DFT results

ωB97M-V/SMD//B3LYP-D4 predicts that the intermediate in the aqueous cleavage of the Hf-N bond of Hf(OH)3-NHHf(OH)3 (a cluster model of the oxidised surface of a nitride of Hf) by HF with H3O⁺ (3 further explicit waters, etchant at 1 mol/L, its parts already together, a path on which the metal first binds the new group; at this point: with the bond whole and a new group other than water on the metal) has a Hf-N Wiberg bond order (bond to the leaving group) of 0.40, an intrinsic atomic orbital charge on the central Hf of 1.78 e, an intrinsic atomic orbital charge on the leaving N of -0.98 e and a Hf-F Wiberg bond order (new bond) of 0.69.
ωB97M-V/SMD//B3LYP-D4 predicts that the second transition state in the aqueous cleavage of the Hf-N bond of Hf(OH)3-NHHf(OH)3 (a cluster model of the oxidised surface of a nitride of Hf) by HCl (3 further explicit waters, etchant at 1 mol/L, its parts already together, a path on which the metal first binds the new group; at this point: Hf-N breaks) has a Hf-N Wiberg bond order (bond to the leaving group) of 0.06, an intrinsic atomic orbital charge on the central Hf of 1.68 e and an intrinsic atomic orbital charge on the leaving N of -0.97 e.
ωB97M-V/SMD//B3LYP-D4 gives the first intermediate in the aqueous cleavage of the Hf-N bond of Hf(OH)3-NH2 (a cluster model of the oxidised surface of a nitride of Hf) by HF2⁻ (3 further explicit waters, etchant at 1 mol/L, a path on which the metal first binds the new group; at this point: with the bond whole and a new group other than water on the metal) a Hf-N Wiberg bond order (bond to the leaving group) of 0.32, an intrinsic atomic orbital charge on the central Hf of 1.74 e, an intrinsic atomic orbital charge on the leaving N of -0.80 e and a Hf-F Wiberg bond order (new bond) of 0.61.
ωB97M-V/SMD//B3LYP-D4 predicts that the intermediate in the aqueous cleavage of the Hf-N bond of Hf(OH)3-NH2 (a cluster model of the oxidised surface of a nitride of Hf) by HF (3 further explicit waters, etchant at 1 mol/L, a path on which the metal first binds the new group; at this point: with the bond whole and a new group other than water on the metal) has a Hf-N Wiberg bond order (bond to the leaving group) of 0.33, an intrinsic atomic orbital charge on the central Hf of 1.73 e, an intrinsic atomic orbital charge on the leaving N of -0.80 e and a Hf-F Wiberg bond order (new bond) of 0.61.
ωB97M-V/SMD//B3LYP-D4 gives the first transition state in the aqueous cleavage of the Hf-N bond of Hf(OH)3-NHHf(OH)3 (a cluster model of the oxidised surface of a nitride of Hf) by HF (3 further explicit waters, etchant at 1 mol/L, a path on which the metal first binds the new group; at this point: Hf-F forms) a Hf-N Wiberg bond order (bond to the leaving group) of 0.56, an intrinsic atomic orbital charge on the central Hf of 1.80 e, an intrinsic atomic orbital charge on the leaving N of -0.99 e and a Hf-F Wiberg bond order (forming bond) of 0.09.
ωB97M-V/SMD//B3LYP-D4 predicts that the intermediate in the aqueous cleavage of the Hf-N bond of Hf(OH)3-NH2 (a cluster model of the oxidised surface of a nitride of Hf) by HF with H3O⁺ (3 further explicit waters, etchant at 1 mol/L, its parts already together, a path on which the metal first binds the new group; at this point: with the bond whole and a new group other than water on the metal) has a Hf-N Wiberg bond order (bond to the leaving group) of 0.35, an intrinsic atomic orbital charge on the central Hf of 1.78 e, an intrinsic atomic orbital charge on the leaving N of -0.81 e and a Hf-F Wiberg bond order (new bond) of 0.69.
ωB97M-V/SMD//B3LYP-D4 predicts that the first transition state in the aqueous cleavage of the Hf-N bond of Hf(NH2)3-NHHf(NH2)3 (a cluster model of a nitrogen-rich nitride of Hf) by HF2⁻ (3 further explicit waters, etchant at 1 mol/L, a path on which the metal first binds the new group; at this point: Hf-F forms) has a Hf-N Wiberg bond order (bond to the leaving group) of 0.51, an intrinsic atomic orbital charge on the central Hf of 1.54 e, an intrinsic atomic orbital charge on the leaving N of -0.97 e and a Hf-F Wiberg bond order (forming bond) of 0.04.
ωB97M-V/SMD//B3LYP-D4 predicts that the first transition state in the aqueous cleavage of the Hf-N bond of Hf(OH)3-NH2 (a cluster model of the oxidised surface of a nitride of Hf) by HF2⁻ (3 further explicit waters, etchant at 1 mol/L, a path on which the metal first binds the new group; at this point: Hf-F forms) has a Hf-N Wiberg bond order (bond to the leaving group) of 0.33, an intrinsic atomic orbital charge on the central Hf of 1.72 e, an intrinsic atomic orbital charge on the leaving N of -0.80 e and a Hf-F Wiberg bond order (forming bond) of 0.11.
ωB97M-V/SMD//B3LYP-D4 predicts that the second transition state in the aqueous cleavage of the Hf-N bond of Hf(OH)3-NHHf(OH)3 (a cluster model of the oxidised surface of a nitride of Hf) by F⁻ (3 further explicit waters, etchant at 1 mol/L, a path on which the metal first binds the new group; at this point: Hf-N breaks) has a Hf-N Wiberg bond order (bond to the leaving group) of 0.06, an intrinsic atomic orbital charge on the central Hf of 1.78 e and an intrinsic atomic orbital charge on the leaving N of -1.00 e.
ωB97M-V/SMD//B3LYP-D4 predicts that the third intermediate in the aqueous cleavage of the Hf-N bond of Hf(NH2)3-NHHf(NH2)3 (a cluster model of a nitrogen-rich nitride of Hf) by HF2⁻ (3 further explicit waters, etchant at 1 mol/L, a path on which the metal first binds the new group; at this point: with the bond whole and a new group other than water on the metal) has a Hf-N Wiberg bond order (bond to the leaving group) of 0.47, an intrinsic atomic orbital charge on the central Hf of 1.58 e and an intrinsic atomic orbital charge on the leaving N of -0.94 e.
ωB97M-V/SMD//B3LYP-D4 gives the transition state in the aqueous cleavage of the Hf-N bond of Hf(OH)3-NHHf(OH)3 (a cluster model of the oxidised surface of a nitride of Hf) by OH⁻ (3 further explicit waters, etchant at 1 mol/L, hydrolysis; at this point: Hf-N breaks) a Hf-N Wiberg bond order (bond to the leaving group) of 0.06, an intrinsic atomic orbital charge on the central Hf of 1.74 e and an intrinsic atomic orbital charge on the leaving N of -1.00 e.
ωB97M-V/SMD//B3LYP-D4 predicts that the first intermediate in the aqueous cleavage of the Hf-N bond of Hf(OH)3-NH2 (a cluster model of the oxidised surface of a nitride of Hf) by H2O2 (keeping its O-O bond) (3 further explicit waters, etchant at 1 mol/L, a path on which the metal first binds the new group; at this point: with the bond whole and a new group other than water on the metal) has a Hf-N Wiberg bond order (bond to the leaving group) of 0.33, an intrinsic atomic orbital charge on the central Hf of 1.71 e and an intrinsic atomic orbital charge on the leaving N of -0.80 e.